Calculated properties

r2SCAN meta-GGA run on Ba3ZnRuIrO9 [P-3m1] finished: mean atoms-in-molecules (AIM) basin volume for Ba = 21.9 Å^3, mean atoms-in-molecules (AIM) basin volume for Zn = 8.3 Å^3, mean atoms-in-molecules (AIM) basin volume for Ru = 9.7 Å^3, mean atoms-in-molecules (AIM) basin volume for Ir = 11.1 Å^3, mean atoms-in-molecules (AIM) basin volume for O = 12.3 Å^3
r2SCAN meta-GGA run on CaSO4 [P6222, #180] finished: bulk modulus K = 66 GPa; vs measured: CaSO4 (orthorhombic, Cmcm): bulk modulus 52.2 GPa (single crystal, 298 K, Reuss value from single-crystal elastic constants)
r2SCAN meta-GGA run on PdCoNb [Cmcm, #63] finished: average net Bader charge per Nb atom = 1.13 e, average net Bader charge per Co atom = -0.57 e, average net Bader charge per Pd atom = -0.56 e
r2SCAN meta-GGA run on Ga7Ag5Ca [Imm2, #44] finished: Im ε_inter at ħω = 3 eV = 13, Im ε_inter at ħω = 5 eV = 3.8
r2SCAN+U+rVV10 run on TiCsCl3 [C2/m, #12] finished: per-atom electron population of the occupied Cs(5p) states = 6.0, centroid of the occupied Cs 5p PDOS (E_VBM = 0) = -8.97 eV, per-atom electron population of the occupied Ti(3d) states = 2.7, centroid of the occupied Ti 3d PDOS (E_VBM = 0) = -1.71 eV, per-atom electron population of the occupied Cl(3p) states = 5.6, centroid of the occupied Cl 3p PDOS (E_VBM = 0) = -4.46 eV
r2SCAN+U+rVV10 run on MoHgCl5 [P-1, #2] finished: net magnetization = 0.00 Bohr magnetons per atom
r2SCAN meta-GGA run on Ag2Zr [I4/mmm, #139] finished: bulk resistivity times mean free path along the axis where the product is largest = 46.4 ×10⁻¹⁶ Ω m²
r2SCAN meta-GGA run on V4GeC2 [Cmcm, #63] finished: enthalpy of formation = -0.55 eV/atom
r2SCAN+rVV10 run on C5H5Cl2CuNO [P21/c] finished: shortest H–C bond length = 1.08 Å, shortest N–C bond length = 1.34 Å, shortest N–O bond length = 1.34 Å, shortest Cu–O bond length = 1.97 Å, shortest Cu–Cl bond length = 2.22 Å
r2SCAN+U run on ludwigite-type Cu2FeO5B finished: volume = 9.8 Å3/atom
r2SCAN meta-GGA run on Pt2RhMg3Y3 [P-62m, #189] finished: shortest Mg–Rh bond length = 2.70 Å, shortest Mg–Pt bond length = 2.85 Å, shortest Y–Rh bond length = 3.00 Å
r2SCAN meta-GGA run on B2 AlCo finished: largest on-site spin moment (sphere-integrated) = 0.59 μ_B